Calculated properties

At the r2SCAN+rVV10 level, Np2Tl3NaTe6 (C2/m, #12) shows a closest Np–Te contact distance of 3.04 Å, a closest Na–Te contact distance of 3.19 Å and a closest Tl–Te contact distance of 3.36 Å.
According to r²SCAN, Mn2SrC2 (I4/mmm, #139) has a closest Mn–C contact distance of 1.99 Å and a closest Sr–C contact distance of 3.05 Å.
According to r²SCAN, GaAgCuMg (F-43m, #216) has a closest Cu–Ga contact distance of 2.72 Å and a closest Mg–Ag contact distance of 2.72 Å.
According to r²SCAN, Al3In4AgBa2 (P-4m2, #115) has a closest In–Al contact distance of 2.77 Å, a closest Ag–In contact distance of 2.82 Å and a closest Ba–Al contact distance of 3.63 Å.
At the r2SCAN+U level, MnLi4SbO6 (C2, #5) shows a closest Mn–O contact distance of 1.92 Å, a closest Sb–O contact distance of 1.97 Å and a closest Li–O contact distance of 2.04 Å.
At the r²SCAN level, Zn3Cu2Gd (P6/mmm, #191) shows a closest Cu–Zn contact distance of 2.55 Å and a closest Gd–Cu contact distance of 2.97 Å.
At the r²SCAN level, CaPtInGa (C2/m) shows a closest Pt–Ga contact distance of 2.59 Å, a closest Pt–In contact distance of 2.80 Å and a closest Ca–Pt contact distance of 2.94 Å.
At the r2SCAN+rVV10 level, Ta2RuTe4 (P-1) shows a closest Ru–Te contact distance of 2.69 Å and a closest Ru–Ta contact distance of 2.73 Å.
According to r2SCAN+U, BaCuO2 (barium cuprate) (P3121, #152) has a closest Cu–O contact distance of 1.87 Å and a closest Ba–O contact distance of 2.65 Å.
At the r2SCAN+rVV10 level, C13H13N3O6 (P-1, #2) shows a closest H–N contact distance of 1.03 Å, a closest C–H contact distance of 1.08 Å, a closest C–O contact distance of 1.22 Å, a closest O–N contact distance of 1.22 Å and a nearest-neighbour C–C distance of 1.38 Å.
At the r²SCAN level, Rh6RuCo (P4/mmm, #123) shows a closest Co–Rh contact distance of 2.66 Å, a nearest-neighbour Rh–Rh distance of 2.67 Å and a closest Ru–Rh contact distance of 2.67 Å.
According to r²SCAN, SrPtAs (I41md) has a closest Pt–As contact distance of 2.48 Å and a closest Sr–Pt contact distance of 3.28 Å.